The reaction MoCl5 → MoCl4* + Cl* at a full inhibitor layer of butanethiol (bound by BuSH + F* → C4H9S* + HF; 4.2 per nm²), less one molecule per cell, on amorphous HfO₂ slab terminated by 6.7 F per nm² (surface cell area 1.19 nm²) was studied in optB88-vdW//r²SCAN+rVV10 (remark: not checked against measurements; in the adsorbed product the ligand only bridges to the surface; one patch of a glass that a learned potential made; the slab has a lower form), where its energy of the adsorbed products relative to the separated reactants equals -0.54 eV.